Simulation summary

| Formula | Symmetry | Case | Theory | Remark | Result |
|---|---|---|---|---|---|
| La2O3 | R-3c | (0001) surface, 10.3 Å film | hybrid DFT (HSE06) | - | mean distance to the closest neighbouring atom 2.306 Å; separation of the film's two opposite outermost atomic planes 9.282 Å; minimum interatomic distance 2.165 Å |
| (110) CoVO$_4$ surface | Cmcm | 13.5 Å thin film | DFT (r2SCAN) | - | mean distance to the closest neighbouring atom 1.728 Å; separation of the film's two opposite outermost atomic planes 12.04 Å; minimum interatomic distance 1.653 Å |
| (101) MgHf$_2$Ir$_3$ surface | P4/mmm | 9.0 Å thin film | DFT (r2SCAN) | - | mean distance to the closest neighbouring atom 2.645 Å; separation of the film's two opposite outermost atomic planes 7.707 Å; minimum interatomic distance 2.551 Å |
| (100) LaIr$_2$GaGe surface | P4/nmm | 6.3 Å thin film | DFT (r2SCAN) | - | mean distance to the closest neighbouring atom 2.589 Å; separation of the film's two opposite outermost atomic planes 4.711 Å; minimum interatomic distance 2.402 Å |
| (11-20) CaCu$_2$S$_2$ surface | P-3m1 | 7.7 Å thin film | hybrid DFT (HSE06) | - | mean distance to the closest neighbouring atom 2.396 Å; separation of the film's two opposite outermost atomic planes 5.996 Å; minimum interatomic distance 2.259 Å |
| (010) PbGe$_2$F$_6$ surface | C2/m | 10.4 Å thin film | DFT (r2SCAN) | - | mean distance to the closest neighbouring atom 1.923 Å; separation of the film's two opposite outermost atomic planes 8.239 Å; minimum interatomic distance 1.844 Å |
| (110) V$_8$Ru surface | I4/mmm | 12.6 Å thin film | DFT (r2SCAN) | - | mean distance to the closest neighbouring atom 2.523 Å; separation of the film's two opposite outermost atomic planes 10.40 Å; minimum interatomic distance 2.518 Å |
| (10-10) La$_2$Zn$_6$Ge$_3$ surface | P-62m | 6.6 Å thin film | DFT (r2SCAN) | - | mean distance to the closest neighbouring atom 2.634 Å; separation of the film's two opposite outermost atomic planes 5.010 Å; minimum interatomic distance 2.495 Å |
| (11-20) ordered Cs<sub>1.5</sub>Rb<sub>0.5</sub>KSb surface | P3m1 | 15.4 Å thick film | DFT-PBEsol | - | mean distance to the closest neighbouring atom 3.652 Å; separation of the film's two opposite outermost atomic planes 14.07 Å; minimum interatomic distance 3.374 Å |
| BaCu2Al | R-3m | (10-10) surface, 12.3 Å film | DFT (r2SCAN) | - | mean distance to the closest neighbouring atom 2.612 Å; separation of the film's two opposite outermost atomic planes 11.42 Å; minimum interatomic distance 2.375 Å |
| RbCrSe2 | P-3m1 | (11-20) surface, 3.8 Å film | DFT (r2SCAN) | - | mean distance to the closest neighbouring atom 2.568 Å; separation of the film's two opposite outermost atomic planes 3.238 Å; minimum interatomic distance 2.375 Å |
| (11-20) FeCo$_2$Ni$_2$ surface | R3m | 7.4 Å thin film | DFT (r2SCAN) | - | mean distance to the closest neighbouring atom 2.350 Å; separation of the film's two opposite outermost atomic planes 6.523 Å; minimum interatomic distance 2.302 Å |
| RbKGa$_2$H$_2$ | Cm | - | DFT (r2SCAN) | doubtful | mean distance to the closest neighbouring atom 2.067 Å |
| (11-20) Cd$_4$ZnSeTe$_4$ surface | R3m | 4.5 Å thin film | DFT (r2SCAN) | - | mean distance to the closest neighbouring atom 2.657 Å; separation of the film's two opposite outermost atomic planes 2.966 Å; minimum interatomic distance 2.570 Å |
| (001) Rh$_4$InSe$_8$ surface | F-43m | 15.8 Å thin film | DFT (r2SCAN) | - | mean distance to the closest neighbouring atom 2.464 Å; separation of the film's two opposite outermost atomic planes 13.68 Å; minimum interatomic distance 2.347 Å |
| MnS$_2$O$_6$F$_2$ | P-3 | 2D sheet, 1 layer thick | r2SCAN+D3(BJ) | - | mean distance to the closest neighbouring atom 1.531 Å; thickness d from the bottommost to the topmost atom 6.321 Å; a-axis length 5.094 Å |